DFT results

Crystal  System  Method  Remark  Result
2×1 reconstruction of the Si0.5Ge0.5 (100) surface terminated with one hydrogen per dimerized atom  inhibitor layer of (dimethylamino)trimethylsilane (bound by SiMe3(NMe2) + H* → SiC3H9* + C2H7N), 1.22 nm² of surface per supercell  ωB97M-V//r2SCAN+rVV10  r2SCAN+rVV10 missed its lab check on layers' densities and losses; this layer may not form  differential adsorption reaction energy per molecule, 0 → 0.8 molecules/nm² (negative = exothermic) -0.09 eV; differential adsorption reaction energy per molecule, 0.8 → 1.6 molecules/nm² (negative = exothermic) -0.15 eV; differential adsorption reaction energy per molecule, 1.6 → 2.4 molecules/nm² (negative = exothermic) 0.22 eV; differential adsorption reaction energy per molecule, 2.4 → 3.3 molecules/nm² (negative = exothermic) 0.39 eV
hydroxylated m-ZrO2(-111) surface (4.5 bridging OH/nm²)  inhibitor layer of pyridine (bound by pyridine → pyridine*), 1.33 nm² of surface per supercell  r2SCAN+rVV10  this method missed its lab check on layers' densities and losses; this layer may not form  differential adsorption reaction energy per molecule, 0 → 0.8 molecules/nm² (negative = exothermic) -1.19 eV; differential adsorption reaction energy per molecule, 0.8 → 1.5 molecules/nm² (negative = exothermic) -1.25 eV; differential adsorption reaction energy per molecule, 1.5 → 2.3 molecules/nm² (negative = exothermic) -1.22 eV; differential adsorption reaction energy per molecule, 2.3 → 3 molecules/nm² (negative = exothermic) -1.21 eV; differential adsorption reaction energy per molecule, 3 → 3.8 molecules/nm² (negative = exothermic) -1.08 eV; differential adsorption reaction energy per molecule, 3.8 → 4.5 molecules/nm² (negative = exothermic) -0.65 eV
Ru(0001) (clean surface)  inhibitor layer of hexanethiol (bound by HexSH → C6H13S* + ½ H2), 1.57 nm² of surface per supercell  optB88-vdW//r2SCAN+rVV10  r2SCAN+rVV10 missed its lab check on layers' densities and losses  differential adsorption reaction energy per molecule, 0 → 0.6 molecules/nm² (negative = exothermic) -2.82 eV; differential adsorption reaction energy per molecule, 0.6 → 1.3 molecules/nm² (negative = exothermic) -2.86 eV; differential adsorption reaction energy per molecule, 1.3 → 1.9 molecules/nm² (negative = exothermic) -3.01 eV; differential adsorption reaction energy per molecule, 1.9 → 2.5 molecules/nm² (negative = exothermic) -2.38 eV; differential adsorption reaction energy per molecule, 2.5 → 3.2 molecules/nm² (negative = exothermic) -2.17 eV; differential adsorption reaction energy per molecule, 3.2 → 3.8 molecules/nm² (negative = exothermic) -2.49 eV
pristine Cu2O(111)  ordered monolayer of the thiol C11H25NS (R-SH → RS* + H*, R = 11-aminoundecyl, H* on a surface anion)  BEEF-vdW on rev-vdW-DF2 geometries  not checked against measurements; a non-stoichiometric surface may be more stable; a small difference, which magnifies errors; at one density or more, the molecules pull a cation off the surface, and may etch it; at one density or more, includes a rearrangement of the surface  differential reaction energy per molecule from 3.23 to 4.84 molecules/nm² (negative = favorable) -2.0 eV
bare wurtzite ZnO(10-10)  ordered monolayer of the phosphonic acid C8H19O3P (R-PO(OH)2 → RPO3H* + H*, R = octyl, H* on a surface anion)  r2SCAN+rVV10 on rev-vdW-DF2 geometries  not checked against measurements; a small difference, which magnifies errors; at one density or more, a proton has passed between the heads, so the equation gives their average form  differential reaction energy per molecule from 2.98 to 3.98 molecules/nm² (negative = favorable) -2.7 eV
adsorbate-free monoclinic HfO2(-111) surface  ordered monolayer of the carboxylic acid C12H22O2 (R-COOH → RCOO* + H*, R = undec-10-enyl, H* on a surface anion)  rev-vdW-DF2  not checked against measurements; a small difference, which magnifies errors  differential reaction energy per molecule from 2.29 to 4.58 molecules/nm² (negative = favorable) -2.3 eV
amorphous Al2O3 with 7.2 OH per 100 Å² of surface  inhibitor layer of trimethoxy(phenyl)silane (bound by SiPh(OMe)3 + H* → SiC8H11O2* + CH4O), 1.11 nm² of surface per supercell  rev-vdW-DF2//r2SCAN+rVV10  r2SCAN+rVV10 missed its lab check on layers' densities and losses; one patch of a glass that a learned potential made; sensitive to the site; the full layer is bonded otherwise than a lone molecule; the slab has a lower form  differential adsorption reaction energy per molecule, 1.8 → 2.7 molecules/nm² (negative = exothermic) -0.23 eV; differential adsorption reaction energy per molecule, 2.7 → 3.6 molecules/nm² (negative = exothermic) 0.91 eV
methylated amorphous SiO2 with 2.8 × 10¹⁴ Si-CH3/cm² and 1.4 × 10¹⁴ OH/cm² (SiOCH model)  inhibitor layer of (tert-butyl)(dimethylamino)dimethylsilane (bound by SiMe2(tBu)(NMe2) + H* → SiC6H15* + C2H7N), 1.45 nm² of surface per supercell  rev-vdW-DF2//r2SCAN+rVV10  r2SCAN+rVV10 missed its lab check on layers' densities and losses; one more molecule would fit; one patch of a glass that a learned potential made; the slab may have a lower form  differential adsorption reaction energy per molecule, 0 → 0.7 molecules/nm² (negative = exothermic) -1.02 eV; differential adsorption reaction energy per molecule, 0.7 → 1.4 molecules/nm² (negative = exothermic) -0.24 eV
adsorbate-free Cu(100) surface  ordered monolayer of the thiol C12H10S (R-SH → RS* + ½ H2, R = biphenyl-4-yl)  rev-vdW-DF2  not checked against measurements; without the metal adatoms that real thiolates bind; a small difference, which magnifies errors  differential reaction energy per molecule from 3.94 to 4.51 molecules/nm² (negative = favorable) -2.0 eV; differential reaction energy per molecule from 4.51 to 5.26 molecules/nm² (negative = favorable) -0.9 eV
OH-terminated a-MoO3 (4.1 OH/nm²) as a model for molybdenum native oxide  inhibitor layer of butanal (bound by butanal → C4H8O*), 1.46 nm² of surface per supercell  HSE06-D3(BJ)//r2SCAN+rVV10  r2SCAN+rVV10 missed its lab check on layers' densities and losses; one patch of a glass that a learned potential made; some protons have moved; this layer may not form  differential adsorption reaction energy per molecule, 0 → 0.7 molecules/nm² (negative = exothermic) -0.75 eV; differential adsorption reaction energy per molecule, 0.7 → 1.4 molecules/nm² (negative = exothermic) -0.86 eV; differential adsorption reaction energy per molecule, 1.4 → 2 molecules/nm² (negative = exothermic) -0.74 eV; differential adsorption reaction energy per molecule, 2 → 2.7 molecules/nm² (negative = exothermic) -0.37 eV; differential adsorption reaction energy per molecule, 2.7 → 3.4 molecules/nm² (negative = exothermic) -0.64 eV; differential adsorption reaction energy per molecule, 3.4 → 4.1 molecules/nm² (negative = exothermic) -0.18 eV
clean TiN(100) surface  inhibitor layer of bis(dimethylamino)dimethylsilane (bound by SiMe2(NMe2)2 → SiC4H12N* + C2H6N*), 1.78 nm² of surface per supercell  rev-vdW-DF2//r2SCAN+rVV10  r2SCAN+rVV10 missed its lab check on layers' densities and losses  differential adsorption reaction energy per molecule, 0 → 0.6 molecules/nm² (negative = exothermic) -1.19 eV; differential adsorption reaction energy per molecule, 0.6 → 1.1 molecules/nm² (negative = exothermic) -1.27 eV; differential adsorption reaction energy per molecule, 1.1 → 1.7 molecules/nm² (negative = exothermic) 1.30 eV
bare W(110)  inhibitor layer of hexamethyldisilazane (bound by SiMe3(NHSiMe3) → Si2C6H18N* + ½ H2), 1.48 nm² cell  r2SCAN+rVV10  this method missed its lab check on layers' densities and losses; a molecule has in effect broken; its electronic state is in doubt  differential adsorption reaction energy per molecule, 2 → 2.7 molecules/nm² (negative = exothermic) 0.18 eV